reduced-density amorphous InGaZnO4 (ρ = 5.53 g cm⁻³), O atom (bonded to 1 In, 1 Ga and 2 Zn; 3.09 Å from the defect) at interstitial H (charge -1; as H on metal; nearest metals Zn at 1.7 Å, Zn at 1.9 Å, Zn at 2.1 Å, Ga at 2.7 Å and Zn at 2.7 Å) by DFT-r2SCAN (remark: not checked against measurements; a learned potential made the glass; usually not the lowest form at this charge; without the cell's charged background, about 0.2 eV higher per unit of positive charge; with the core hole its sign may differ) -> initial-state O 1s binding energy relative to the average for oxygen in the defect-free film -0.20 eV, O 1s binding energy shift in the initial-state approximation, relative to the same atom without the defect -0.12 eV